hexagonal close-packed Tl, under biaxial strain of +1% in the (0001) plane
functional: DFT (PBE)
N(E) within ~0.2 eV of E_F: 0.454 states/eV per atom
average Fermi velocity: 10.30 10⁵ m/s
average of the two in-plane principal stresses (tension taken as positive): 0.459 GPa

NiPt3Si4 (Pm)
functional: DFT-LDA
N(E) within ~0.2 eV of E_F: 0.259 states/eV per atom

MoCu (R-3m)
functional: DFT (PBEsol)
N(E) within ~0.2 eV of E_F: 0.735 states/eV per atom
average Fermi velocity: 5.757 10⁵ m/s

face-centered cubic Ag
functional: DFT (PBEsol)
N(E) within ~0.2 eV of E_F: 0.263 states/eV per atom
average Fermi velocity: 14.18 10⁵ m/s
VRH shear modulus G: 34.50 GPa
modulus of elasticity (Hill average): 94.39 GPa
single-crystal elastic constant C11: 143.6 GPa
single-crystal elastic constant C12: 107.0 GPa
experiment: shear modulus = 30.3 GPa (fcc), Young's modulus = 82.7 GPa (isotropic), C11 = 120 GPa (fcc, single crystal, 298 K), C12 = 93.4 GPa (single crystal, 293 K)